According to LDA, Zr3O [R-3c] has a heat of formation of -1.63 eV/atom. At the r²SCAN level, BeCu2SnTe4 [I-4, #82] ([100] axis strained uniaxially by -1.6%) shows an average volume per atom of 26.9 A^3/atom. At the LDA level, GaMgPt2 [P4/mmm, #123] shows a DOS near E_F (about ±0.2 eV) of 0.221 states/eV per atom. According to vdW-DF3-opt2, Al2In3Ti3 [P-62m, #189] has an average volume per atom of 18.4 A^3/atom. According to r²SCAN, GdRh2In [I4/mmm] has a magnetization M of 1.77 μB per atom. According to PET-OMat-S (machine-learned potential), Ru4Ni2AlGa5 [I4mm] has a Hill shear modulus of 77.44 GPa, a modulus of elasticity (Hill average) of 202.4 GPa, a highest phonon frequency at q = 0 for the cell used in the calculation of 305.7 cm^-1, an E_mix (ref. Ru2NiAl3 and Ru2NiGa3, both P4/mmm) of 2.316 meV per atom, a VRH Poisson's ratio of 0.307 and a longitudinal acoustic velocity (polycrystalline average) of 5.476 km s⁻¹. At the GGA-PBEsol level, double perovskite Ba2HoO6Sb (-3% isotropic strain within the (001) plane) (remark: not the ground state; doubtful: the cells may be in different spin or electronic states, so their differences needn't come from the stated change) shows a total energy per atom referenced to zero strain of 42.19 meV per atom. At the SevenNet-0+D3(BJ) (machine-learned potential) level, Al3GaPAs2Sb [P1] shows a heat of formation of -0.35 eV/atom. At the HSE level, GeNb2Si7W2 [I4mm, #107] shows a DOS near E_F (about ±0.4 eV) of 0.193 states/eV per atom. At the r²SCAN level, AgAu2C6LiNa2 [C2, #5] shows a hole eff. mass (directional harmonic avg.) of 1.075 m0, a highest phonon frequency at q = 0 for the cell used in the calculation of 2022 cm^-1 and an E_mix (ref. Na2LiAg3C6 and Na2LiAu3C6, both R32) of -1.836 meV per atom. According to MACE-MPA-0+D3(BJ) (machine-learned potential), SSe2Sr3 [P-3m1, #164] has a Hill shear modulus of 31.60 GPa, a modulus of elasticity (Hill average) of 77.78 GPa, a C11 of 87.99 GPa, a C12 of 24.58 GPa, a C13 of 32.36 GPa and a C33 of 78.95 GPa. At the GGA-PBEsol level, CsCuS [Cmcm, #63] ([010] axis strained uniaxially by +2.4%) (remark: without LO-TO splitting) shows a highest phonon wavenumber at q = 0 (without LO–TO splitting) of 427 cm^-1. At the MACE-MPA-0 (machine-learned potential) level, BaCuIn3 [I-4m2, #119] (remark: without LO-TO splitting) shows a highest phonon wavenumber at q = 0 (without LO–TO splitting) of 151 cm^-1. At the LDA level, GaN3ScY [P3m1, #156] (uniaxial [1-100] strain of +1.5%, laterally clamped) shows a computed minimum vertical band gap of 1.646 eV. According to GGA-PBEsol, AgCuCdSnSe4 [I-4] has a Hill shear modulus of 17.28 GPa, a modulus of elasticity (Hill average) of 47.14 GPa, a C11 of 69.35 GPa, a C12 of 49.97 GPa, a C13 of 51.61 GPa and a C33 of 76.03 GPa. At the MACE-MPA-0 (machine-learned potential) level, BaCaSe2 [P63/mmc, #194] shows an average volume per atom of 31.6 A^3/atom.